Calculated properties

Within HSE06 hybrid DFT, interstitial H near the SiO$_{2}$/Si$_{0.75}$Ge$_{0.25}$(110) interface, with the Si$_{0.75}$Ge$_{0.25}$ strained to Si (depth 8.5 Å in Si$_{0.75}$Ge$_{0.25}$ (interface 2), 2-fold Si coordination for q = +1, 1-fold for q = -1) (remark: one site in one model; this method missed its lab check) is found to have a transition level above valence band of Si0.75Ge0.25 (+1/-1) of 0.47 eV, a transition level below conduction band of Si0.75Ge0.25 (+1/-1) of 0.42 eV, a transition level above valence band of amorphous SiO2 (+1/-1) of 4.32 eV and a transition level below conduction band of amorphous SiO2 (+1/-1) of 3.15 eV.
the reaction Al(C$_{2}$H$_{5}$)$_{3}$* + IrF$_{6}$* → Al(C$_{2}$H$_{5}$)$_{3}$F* + IrF$_{5}$* on the Al/Ir-terminated IrAl(110) surface was studied in harmonic transition-state theory on rev-vdW-DF2 (remark: this method missed its lab check on barriers; a bond is so stretched that an adsorbate may be little more than its pieces; the surface itself rearranges; the barrier may be far too high, as the path may not begin at the reactant's lowest pose; only an estimate, as no saddle converged), where its log10 of the forward rate constant in s⁻¹ (200 °C, per site at unit coverages) equals 3.9, its log10 of the forward rate constant in s⁻¹ (300 °C, per site at unit coverages) equals 5.2 and its log10 of the forward rate constant in s⁻¹ (400 °C, per site at unit coverages) equals 6.2.
NbCl$_{5}$* + SiCl$_{3}$* → NbCl$_{4}$* + SiCl$_{4}$* on NbSi$_{2}$(10$\bar{1}$2) (Si termination) was studied in RPBE//rev-vdW-DF2 (remark: this method puts whole depositions too far uphill), where its reaction energy (each species adsorbed separately) equals -0.09 eV.
Within LAK with a full core hole on r2SCAN geometries, an O atom (neighbours Ga at 1.87 Å (which has 4 O), Zn at 1.98 Å (4 O), Zn at 2.07 Å (4 O), In at 2.20 Å (6 O)) in amorphous InGaZnO4 (cooled at 270 K/ps) (defect-free, quenched sample 1, 1 eV broadening, energy scale calibrated to ZnO's measured peak) (remark: such values missed their lab check; a learned potential made the glass) is found to have an onset of the O K-edge absorption (where the cross-section reaches 0.25 Mb) of 532.37 eV, a centroid of the O K-edge absorption (over 528 to 548 eV) of 538.40 eV, a peak energy of the O K-edge absorption (1st of 2 peaks) of 534.3 eV and a peak energy of the O K-edge absorption (2nd of 2 peaks) of 538.2 eV.
Within DFT (PBEsol), coherently strained Nb on V(100) (remark: the same calculation in r2SCAN+rVV10 missed its lab check on wetting; the program warned about an electronic state) is found to have a binding energy per atom of the first monolayer against free atoms (positive if bound) of 7.80 eV.
Re adatom on a free-standing 1H-MoS$_{2}$ monolayer containing a single top-layer S vacancy was studied in RPBE on r2SCAN+rVV10 geometries (remark: the same calculation in r2SCAN+rVV10 missed its lab check), where its energy relative to an adatom on the pristine sheet (at the transition state for passing through) equals 0.67 eV.
V_O+NH near the interface of amorphous Al$_{2}$O$_{3}$ on amorphous InGaZn$_{4}$O$_{7}$ (in the amorphous Al$_{2}$O$_{3}$, 0.2 Å away from interface 1) was studied in HSE06 hybrid DFT (remark: one site in one model; a nearby site is lower; a lower state of another sort isn't counted; a lower structure may be missing; not checked against measurements), where its binding energy (positive if bound) relative to a free NH radical (Fermi level at mid-gap of amorphous InGaZn4O7) equals 2.60 eV and its binding energy (positive if bound) relative to a free NH radical (Fermi level at the CBM of amorphous InGaZn4O7) equals 5.08 eV.
Within LAK on r2SCAN geometries, an O atom (neighbours Ga at 1.92 Å (which has 4 O), Zn at 1.97 Å (4 O), Zn at 1.99 Å (4 O), Zn at 2.05 Å (4 O); 2.48 Å from the defect) at an O vacancy (charge +2; the missing O was bonded to 1 In and 3 Zn; nearest metals Zn at 2.0 Å, Zn at 2.0 Å, Zn at 2.3 Å, In at 2.4 Å and In at 3.3 Å) in amorphous oxide with a metal composition of In:Ga:Zn = 1:1:2 (remark: such values missed their lab check; a learned potential made the glass; includes a lasting rearrangement of the glass) is found to have a quadrupole coupling C_Q of ¹⁷O of 2.01 MHz and a field-gradient asymmetry η of 0.86.
the reaction C2H6* → C2H5* + H* on Mo(110) was studied in rev-vdW-DF2 (remark: this method missed its lab check), where its activation barrier from the adsorbed reactant equals 0.65 eV and its energy of the transition state relative to the gas-phase reactant equals 0.40 eV.
Within optB88-vdW//rev-vdW-DF2, Si$_{2}$H$_{6}$* + Cl* → SiH$_{3}$SiH$_{2}$* + HCl* on NiSi(111) (Ni/Si termination) (remark: the same calculation in rev-vdW-DF2 missed its lab check) is found to have an activation barrier from the separately adsorbed reactants of 1.19 eV.
Within ωB97M-V//r2SCAN+rVV10, acetic acid adsorbed on methylated a-SiO$_{2}$ (SiOCH model) with 2.8 Si-CH$_{3}$ and 1.4 OH per nm² (1.45 nm² of surface per supercell) (remark: not checked against measurements; a lower, reacted state exists; one patch of a glass that a learned potential made; the slab may have a lower form) is found to have a molecular adsorption energy (negative if bound) of -0.85 eV.
The reaction Si-CH3 + HCl → Si-Cl + CH4 of one molecule with one Si-CH3 bond in porous organosilicate glass (SiCOH) with a CH3:Si ratio of 2:3 (Si$_{27}$C$_{18}$O$_{45}$H$_{54}$ model) (representative scissile bond of 1.83 Å, attacked Si center bearing 3 O and 1 C, departing C bearing 3 H and 1 Si, angled 110°, 110° and 112° from that bond) was studied in rev-vdW-DF2 on r2SCAN+rVV10 geometries (remark: barely checked against measurements; the glass is a bond-switching model; probably about 0.2 eV too low, to judge by coupled cluster on molecules), where its transition-state energy (relative to the free gas and the empty glass) equals 1.65 eV and its activation barrier (from the molecule's lowest state beside the bond) equals 2.00 eV.